Simulation summary

crystal	space group	system	functional	remark	result
bulk crystalline InF₃	R-3c	etch reaction InF3(s) + 2 C2H6(g) → InF(C2H5)2(g) + 2 HF(g)	r2SCAN+rVV10	-	overall reaction energy per atom removed 5.11 eV
Al3Ti	I4/mmm	0.2 at.% excess Al, D022 structure	r2SCAN + transition-state theory with r2SCAN vibrations	this method missed its lab check on diffusion in compounds; a lower path may exist	Arrhenius activation energy at 300 °C of the net-transport (not tracer) diffusivity of whole formula units (along c) 4.82 eV; log10 of the net-transport (not tracer) diffusivity of whole formula units in cm²/s at 100 °C (along c) -65.8; log10 of the net-transport (not tracer) diffusivity of whole formula units in cm²/s at 300 °C (along c) -43.2; log10 of the net-transport (not tracer) diffusivity of whole formula units in cm²/s at 400 °C (along c) -36.9; prefactor of the net-transport (not tracer) diffusivity of whole formula units (along c) 0.1 cm²/s; activation volume of the net-transport (not tracer) diffusivity of whole formula units (along c) 1.21 atomic volumes
am-InGaZnO₄	-	O atom (neighbours Ga at 1.94 Å (which has 5 O), In at 2.28 Å (6 O), In at 2.33 Å (5 O), Zn at 2.34 Å (5 O), In at 2.43 Å (6 O)), quenched, defect-free, sample ID 6	HSE06 ΔSCF on r2SCAN geometries	not checked against measurements; a learned potential made the glass	core-level O 1s binding-energy shift (relative to its element's mean in the defect-free film) -0.15 eV
HfCl₄ on the bare (111) surface of bixbyite Y₂O₃	-	coverage 0.52 per nm², reacted: split into HfCl3 (on O and Y) and Cl (on Y), 1 Hf-Cl bond opened	rev-vdW-DF2//r2SCAN+rVV10	not checked against measurements; other products may be lower	reactive adsorption energy from the gas (negative if exothermic) -4.79 eV
an extra Ti atom in amorphous Ta75Si25	-	relaxed from the largest voids, mean over sites	PBEsol on r2SCAN geometries	the same calculation in r2SCAN missed its lab check; a learned potential made the glass; single hops understate the barrier to diffusion	barrier of the easiest single hop 1.12 eV; solution energy at the easiest hop's saddle (against bulk Ti) 2.10 eV
dehydrated a-SiO₂ surface carrying free OH groups (1.4 per nm²) alongside strained, exposed Si atoms	-	F atom (in BF2; bonded to B; one of 2 alike) of reacted BF3 (split into BF2 (on O) and F (on Si)), adsorbed at an areal density of 0.69/nm²	r2SCAN ΔSCF on r2SCAN+rVV10 geometries	not checked against measurements; one small patch, and a learned potential made the glass; the surface is metastable, as it has a lower form; other products may be lower	core-level F 1s binding-energy shift (relative to F bonded to B in gaseous BF3) -1.39 eV; initial-state part of the F 1s shift (relative to F bonded to B in gaseous BF3) -0.05 eV; final-state (screening) part of the F 1s shift (relative to F bonded to B in gaseous BF3) -1.34 eV
GaN	-	nickel interstitial (Niᵢ), net spin moment: 1 μB for charge +1, 0 μB for charge 0	HSE	from an extrapolated curve; such barriers missed their lab check, and real ones can be far lower	classical capture barrier from the configuration-coordinate curves (electron capture at charge +1) 0.00 eV; classical capture barrier from the configuration-coordinate curves (hole capture at charge 0) 1.31 eV
NH₂/H-terminated Si(100)-(2×1) (one of each per dimer, all NH₂ on the same side of the dimer row)	-	band of the symmetric N-H stretch of NH2 bonded to Si (2 modes per cell) at the reacting site after the step N-H* + HfCl4 → N-HfCl3* + HCl, slab model with a cell area of 1.2 nm²	GGA-PBEsol	the product may have lower forms	harmonic wavenumber (intensity-weighted mean) 3411 cm-1
single W atom adsorbed on graphene	-	-	r2SCAN+rVV10	this method missed its lab check on barriers; functionals disagree on its spin	hopping diffusion barrier in the easiest direction 0.007 eV
clean AlN(101̄0)	-	Si atom (bonded to 3 C and N) of intact adsorbed SiMe3(NMe2), adsorbed at an areal density of 1.08/nm²	r2SCAN ΔSCF on r2SCAN+rVV10 geometries	its lab check passed, but had no case like this; at best metastable, as a reacted form is lower	core-level Si 2p3/2 binding energy (from the vacuum level of the adsorbate-free surface, calibrated to one measured line) 106.15 eV
Cu (111), bare	-	(cyclopentadienyl)tris(dimethylamido)hafnium adsorbed on a full inhibitor layer of iodoethane (bound by EtI → C2H5* + I*; 2.7 per nm²), 1.48 nm² supercell, gas pressure 10 Pa	transition-state theory on r2SCAN+rVV10	not checked against measurements; with estimated vibrations	log10 of the equilibrium fractional coverage by the intact molecule, ignoring reactions (250 °C) -8.2
OH-terminated a-WO₃ (4.1 OH/nm²) as a model for tungsten native oxide	-	reaction MoCl5 → MoCl4* + Cl* at a full inhibitor layer of bis(dimethylamino)dimethylsilane (bound by SiMe2(NMe2)2 + 2 H* → SiC4H13N* + C2H7N; 2.0 per nm²), 1.46 nm² supercell, gas pressure 10 Pa	transition-state theory on rev-vdW-DF2//r2SCAN+rVV10	not checked against measurements; from a constrained structure, not a true saddle; one patch of a glass that a learned potential made; the reference layer relaxed to a lower form; with estimated vibrations	log10 of the rate constant of the reaction from the adsorbed state in s⁻¹ (400 °C) 8.7
neutral Si atom interacting with a neutral Zr atom in vacuum	-	pair energy minus the sum of the isolated-atom energies, lowest state found	scalar-relativistic MP2	not checked against measurements	interaction energy (1.2 Å apart) 45.82 eV; interaction energy (1.3 Å apart) 29.11 eV; interaction energy (1.4 Å apart) 18.13 eV; interaction energy (1.5 Å apart) 10.92 eV; interaction energy (1.6 Å apart) 6.139 eV; interaction energy (1.8 Å apart) 0.452 eV
a shorted capacitor of polar (Pca21) Hf0.5Zr0.5O2 (001) between Ti-ended TiN(111) electrodes	-	8 cation planes thick, ordered alloy, rock-salt TiN strained to fit the film, abrupt single-domain model, polarization counted from cubic fluorite, with 1/6 O added for each outermost cation at its top interface, polarized away from the top interface	r2SCAN+rVV10	not checked against measurements; the film became distorted at an interface; the reference film became distorted at an interface	shift of the top interface's electron barrier from the stoichiometric interface's -0.05 eV
gas-phase reaction Ru(EtCp)(dmpd) + NH3 → Ru(EtCp)(NH2) + Hdmpd	-	dmpd: 2,4-dimethylpentadienyl	ωB97M(2)//PBE0-D3(BJ)	not checked against measurements	reaction enthalpy at 298 K 242.8 kJ/mol
gaseous VOCl3⁻	-	doublet, anion of: trichlorooxovanadium	ωB97X-D3(BJ)	-	Hirshfeld charge on the V atom 0.31 e; Hirshfeld charge on the O atom -0.34 e; Hirshfeld charge on each Cl atom -0.33 e; Hirshfeld spin population on the V atom 0.96; Hirshfeld spin population on the O atom -0.08; Hirshfeld spin population on each Cl atom 0.05
NbC	Fm3̄m	aluminum incorporated on the niobium sublattice (Al(Nb))	RPBE on r2SCAN geometries	not checked against measurements; the ideal crystal is unstable in this method	solution energy (against bulk Al and bulk Nb) 1.84 eV
free pair of neutral aluminum atoms	-	minimum-energy electronic state among those found	scalar-relativistic r2SCAN	-	energy of the next electron configuration found above the lowest (0.6 Å apart) 0.59 eV; energy of the next electron configuration found above the lowest (0.7 Å apart) 0.30 eV; energy of the next electron configuration found above the lowest (0.8 Å apart) 0.69 eV; energy of the next electron configuration found above the lowest (0.9 Å apart) 0.71 eV; energy of the next electron configuration found above the lowest (1 Å apart) 0.56 eV; energy of the next electron configuration found above the lowest (1.1 Å apart) 0.41 eV
LaRu₄P₁₂	Im3̄	at the r2SCAN equilibrium geometry	LAK + Boltzmann transport with a constant mean free path	the same calculation in r2SCAN missed its lab check	ordinary weak-field Hall coefficient at 295 K (negative if electron-like) 0.146 ×10⁻¹⁰ m³/C
free-standing ZrO₂ slab (parent phase: monoclinic P21/c, orientation: (011), cation layers: 10)	-	clean slab	one-shot HSE06 on r2SCAN+rVV10 orbitals and geometries	not checked against measurements	surface energy (mean of both faces) 1.49 J/m2; energy relative to the bulk monoclinic (P21/c) phase 352.1 meV per cation
gaseous SbMe2(SiMe3)	-	-	PBE0-D3(BJ)	-	dipole moment 1.15 D; HOMO energy -6.03 eV; computed HOMO-LUMO gap 5.71 eV; zero-point energy 482.8 kJ/mol; standard entropy at 298 K 492 J/(mol K); harmonic wavenumber of the strongest infrared band 859 cm-1
gas-phase reaction InMe2(OSiH3) → InMe(OSiH3) + Me	-	-	PBE0-D3(BJ)	not checked against measurements	bond dissociation enthalpy at 298 K 252.2 kJ/mol; reaction entropy at 298 K and 1 bar 151 J/(mol K)
neutral Fe atom interacting with a neutral Ge atom in vacuum	-	collision: head-on, energy: CM frame, electronic state: lowest found	scalar-relativistic Hartree-Fock	not checked against measurements	distance of closest approach (at 1000 eV) 0.542 Å; distance of closest approach (at 3000 eV) 0.3839 Å
second transition state in the aqueous cleavage of the In-O bond of In(OH)2(H2O)-OZn(OH)(H2O)2 (a cluster model of an oxide of In, Ga, Zn or Sn, such as IGZO or ITO) by H2O2 (keeping its O-O bond)	-	3 further explicit waters, etchant at 1 mol/L, a path on which the metal first binds the new group; at this point: H transfer	ωB97M-V/SMD//B3LYP-D4	-	In-O Wiberg bond order (bond to the leaving group) 0.38; intrinsic atomic orbital charge on the central In 1.54 e; intrinsic atomic orbital charge on the leaving O -1.02 e
F-terminated MgO(111) (initial bridging fluorine coverage 13.1 nm⁻²) with 3.3 O per nm² exchanged for 2 F each	-	in-plane supercell area: 0.92 nm2	r2SCAN+rVV10	a rebuilt layer, which a real surface needn't reach; from a provisional projection	mean ICOHP of the intact back bonds to F, O before the modification (surface Mg bonded to 1 F of the added atoms) -1.36 eV; mean ICOHP of the intact back bonds to F, O after the modification (surface Mg bonded to 1 F of the added atoms) -1.39 eV
SiHCl₃ on the hydroxylated (0001) face of alpha-phase Al₂O₃ bearing 15.3 bridging OH nm⁻²	-	molecular adsorption, coverage 0.73 nm⁻²	r2SCAN+rVV10	-	shortest hydrogen bond (O-H···Cl, from the surface's H to the acceptor) 2.55 Å; largest change in Si-Cl bond length on adsorption 0.014 Å; largest change in Si-H bond length on adsorption -0.004 Å
gaseous MoO2Cl(NMe2)	-	name: chloro(dimethylamido)dioxomolybdenum	binary-encounter-Bethe (BEB) theory on Hartree-Fock orbitals with an ωB97M-V threshold	not checked against measurements; Hartree-Fock's electronic state may differ from DFT's	total electron-impact ionization cross section at 10 eV 0.0412 Å²; total electron-impact ionization cross section at 12 eV 0.288 Å²; total electron-impact ionization cross section at 15 eV 1.16 Å²; total electron-impact ionization cross section at 20 eV 4.28 Å²; total electron-impact ionization cross section at 30 eV 9.47 Å²; total electron-impact ionization cross section at 50 eV 14.3 Å²
amorphous In-Ga-Zn oxide (In:Ga:Zn = 5:1:3)	-	O atom (neighbours In at 2.13 Å (which has 5 O), In at 2.14 Å (5 O), In at 2.21 Å (6 O), In at 2.24 Å (6 O); 3.0 Å from the defect) at interstitial H (charge -1; as H on metal; nearest metals In at 2.0 Å, In at 2.0 Å, Zn at 2.4 Å, Zn at 2.8 Å and In at 3.6 Å)	r²SCAN	not checked against measurements; a learned potential made the glass; usually not the lowest form at this charge; without the cell's charged background, about 0.2 eV higher per unit of positive charge; with the core hole its sign may differ	initial-state O 1s binding-energy shift (relative to its element's mean in the defect-free film) 0.15 eV; initial-state O 1s binding-energy shift (relative to the same atom without the defect) 0.34 eV
beta-Si3N4	P63/m	B on Si's site next to O on N's site, charge -1, spin 1/2, on the N site with 3 Si at a mean 1.74 Å, about C1 symmetry, nucleus: N with 1 B at 1.54 Å and 2 Si at 1.70 to 1.71 Å, 1.54 Å from the atom with the most spin	HSE	this charge is never the stable one	net p spin on the atom (in its PAW sphere) 0.006 electrons
reaction Ti(N(CH3)2)4* → Ti(CH3NCH2)(N(CH3)2)3* + H* on Si-terminated C54-TiSi2(111)	-	-	harmonic transition-state theory on RPBE//rev-vdW-DF2	the barrier may be too low, as DFT didn't follow the whole path	log10 of the backward rate constant in s⁻¹ (300 °C, per site at unit coverages) 4.7; log10 of the reaction probability per collision from the gas (300 °C) -25.6
RhH(PF₃)₃(ads) → Rh(PF₃)₃(ads) + H(ads) on the Rh(111) surface	-	-	harmonic transition-state theory on optB88-vdW//rev-vdW-DF2	the same calculation in rev-vdW-DF2 missed its lab check on barriers; a bond is so stretched that an adsorbate may be little more than its pieces	log10 of the backward rate constant in s⁻¹ (300 °C, per site at unit coverages) 10.2
amorphous Ta₂O₅ with 4.7 OH per square nanometre, following O-H* + MoO₂Cl₂ → O-MoO₂Cl* + HCl	-	reaction MoO2Cl* + H2 → MoHO2* + HCl, 1.27 nm² supercell, gas pressure 10 Pa	transition-state theory on r2SCAN+rVV10	not checked against measurements; one patch of a glass that a learned potential made; the precursor's own reaction is doubtful; the reference surface relaxed to a lower form; the slab has a lower form	log10 of the rate constant of desorption of the gaseous product in s⁻¹ (250 °C) 11.7; log10 of the reaction probability per collision (250 °C) -15.6